Pb2Sn2S3Te (P-1, No. 2), neutral S_Pb, relative to the pure elements, supercell of 32 atoms / r2SCAN / ΔE_f: 1.74 eV
Ba2La2NiTe2O12 (R-3, No. 148), neutral V_O (next to 1 Te), relative to the pure elements, supercell of 38 atoms / PBEsol / ΔE_f: 2.31 eV
TiCrC (R3m), neutral Cr interstitial, 36-atom cell, from the pure elements / BLYP (remark: doubtful: it includes the strain energy of another functional's geometry) / ΔE_f: 3.53 eV
manganese nickel germanide (Mn2NiGe) (P4/mmm, No. 123), neutral Mn_Ge, relative to the pure elements, supercell of 32 atoms / PET-OMat-S (machine-learned potential) / ΔE_f: 0.90 eV